Calculated properties

* NbP (P-6m2): r²SCAN enthalpy of formation -1.1 eV atom⁻¹